Within r²SCAN, olivine Mn2GeS4 is found to have a pressure dependence ∂ν_i/∂P of the highest-frequency vibration of 5.7 cm-1/GPa, a Grüneisen constant of the highest-frequency vibration of 0.80, a min. Grüneisen γ (modes ≥ 50 cm-1) of 0.1 and an elastic bulk modulus of 59 GPa.
the Ca-Hg-Sn compound CaHgSn (space group P63mc) was studied in r2SCAN+SOC (remark: The undoped crystal's own electrons and holes change the coefficient by 10 μV/K or more up to 10²⁰ per cm³ at 300 K, up to 10²⁰ at 600 K and up to 10²⁰ at 900 K, and the second set's often at heavier doping and lower temperature too. Those values, of which some even have their sign reversed, hang on the overlap, and on giving electrons and holes the same relaxation time. r2SCAN can close a real gap. HSE06 gives these bands no gap), where its undoped Seebeck coefficient α at 300 K (scattering rate ∝ DOS) equals 33 μV K⁻¹, its undoped Seebeck coefficient α at 600 K (scattering rate ∝ DOS) equals 41 μV K⁻¹ and its undoped Seebeck coefficient α at 900 K (scattering rate ∝ DOS) equals 37 μV K⁻¹.
the Zr-Pt-Ga-Bi compound Zr2Pt2GaBi (space group I-42d) was studied in r²SCAN, where its Δa/a_0 in percent at a ΔV/V_0 of 1% equals 0.33 and its per cent change in c-axis length for a unit-cell volume change of 1 per cent equals 0.34.
brownmillerite Ca2FeAlO5 was studied in r2SCAN+U, where its mean on-site interatomic force constant (IFC) for Ca equals 125 N/m, its mean on-site interatomic force constant (IFC) for Fe equals 277 N/m, its mean on-site interatomic force constant (IFC) for Al equals 440 N/m and its mean on-site interatomic force constant (IFC) for O equals 205 N/m.
Within r²SCAN, Er3CuSiS7 (space group P63) (remark: signs depend on the cell's orientation) is found to have a d14 coefficient of -2.0 pC/N, a d15 coefficient of -7.7 pC/N, a d31 coefficient of -16.8 pC/N and a d33 coefficient of 46.4 pC/N.
ordered Ba1.5Ca0.5Sn (space group Ibam) was studied in r²SCAN, where its Ba RMS displacement per axis at 298 K equals 0.150 Å, its Ca RMS displacement per axis at 298 K equals 0.125 Å and its Sn RMS displacement per axis at 298 K equals 0.129 Å.
Zn2Ge3O8 (space group P4332) was studied in r²SCAN, where its phonon free energy at 50 K equals 76 meV per atom, its phonon free energy at 100 K equals 75 meV per atom, its phonon free energy at 200 K equals 68 meV per atom, its phonon free energy at 298 K equals 54 meV per atom, its phonon free energy at 600 K equals -21 meV per atom and its phonon free energy at 1000 K equals -176 meV per atom.
Sr2Cu(BO3)2 (space group P21/c) (at T = 600 K) was studied in r²SCAN, where its frequency ω at which the normalized cumulative κ_L reaches 50% equals 53 cm⁻¹ and its frequency ω at which the normalized cumulative κ_L reaches 90% equals 164 cm⁻¹.
Within r2SCAN and r2SCAN+rVV10, KLaGeS4 (space group P21) is found to have a high-frequency relative permittivity of 4.54, a phonon contribution to the static permittivity of 5.82, an index of refraction of 2.13, a birefringence of 0.272, a reflectance in the transparent region below the gap of 0.131 and an electronic polarizability of 23.7 Å³ per formula unit.
3R-ZrCl2 (space group R3m) was studied in r2SCAN+rVV10, where its Zr RMS displacement per axis at 0 K equals 0.035 Å and its Cl RMS displacement per axis at 0 K equals 0.049 Å.
Within r²SCAN, BiTiSbO6 (space group P312) is found to have a bismuth phonon band centre of 83 cm⁻¹, a titanium phonon band centre of 303 cm⁻¹, an antimony phonon band centre of 229 cm⁻¹ and an oxygen phonon band centre of 428 cm⁻¹.
RbSr(CO3)F (space group P-6m2) was studied in r²SCAN, where its E_f equals -2.6 eV atom⁻¹.